Computed values

r²SCAN+rVV10 run on C1 N4 Ni2 Zr1 (space group Pmm2) (remark: the magnetic order is undecided) finished: largest atomic moment = 1.03 μB, magnetisation = 0.03 T, size of the spin polarisation at Fermi level = 11 %
r2SCAN meta-GGA run on Nb4Ge3 (space group P63/mcm) (remark: the magnetic order is undecided) finished: largest atomic moment = 0.07 μB, magnetisation = 0.01 T, size of the spin polarisation at Fermi level = 0.00 %, lead of parallel spins over the best other order = 3 meV per magnetic atom
r2SCAN meta-GGA run on Co2 Fe6 Ga1 Rh3 (space group P2/m) finished: largest atomic moment = 3.23 μB, magnetisation = 1.84 T, size of the spin polarisation at Fermi level = 44 %, lead of parallel spins over the best other order = 83 meV per magnetic atom
r2SCAN meta-GGA run on Cu1 Mn1 Rb1 Se2 (space group I-4m2) finished: largest atomic moment = 4.10 μB, magnetisation = 0.00 T, lead of parallel spins over the best other order = -123 meV per magnetic atom
r2SCAN meta-GGA run on O8 Os3 Ru1 (space group Immm) finished: largest atomic moment = 0.42 μB, magnetisation = 0.01 T, size of the spin polarisation at Fermi level = 4 %
r2SCAN meta-GGA run on Ag1 Ge1 Sn2 Ta2 Ti1 Zn1 (space group P4bm) finished: largest atomic moment = 0.63 μB, magnetisation = 0.02 T, size of the spin polarisation at Fermi level = 2 %
r²SCAN+rVV10 run on Co3 S5 Ti1 (space group P-3m1) finished: largest atomic moment = 1.90 μB, magnetisation = 0.00 T, size of the spin polarisation at Fermi level = 0.00 %, lead of parallel spins over the best other order = -25 meV per magnetic atom
r²SCAN+U run on Al1 Cr2 F15 Mg2 (space group P1) (remark: the magnetic order is undecided) finished: largest atomic moment = 1.61 μB, magnetisation = 0.18 T, lead of parallel spins over the best other order = 0.0 meV per magnetic atom
r2SCAN meta-GGA run on Fe1 N6 Ta3 (space group Cm) finished: largest atomic moment = 3.37 μB, magnetisation = 0.04 T, size of the spin polarisation at Fermi level = 30 %, lead of parallel spins over the best other order = -146 meV per magnetic atom
r²SCAN+rVV10 run on CuCoIn2Se5 (space group Cmcm) finished: largest atomic moment = 1.66 μB, magnetisation = 0.00 T, size of the spin polarisation at Fermi level = 0.00 %, lead of parallel spins over the best other order = -42 meV per magnetic atom
HSE06 hybrid DFT run on Ga1 O4 Ru1 (space group P21212) finished: largest atomic moment = 1.51 μB, magnetisation = 0.00 T, lead of parallel spins over the best other order = -160 meV per magnetic atom
r²SCAN+U run on ZrTiVO6 (space group P21/c) (remark: the magnetic order is undecided) finished: largest atomic moment = 0.81 μB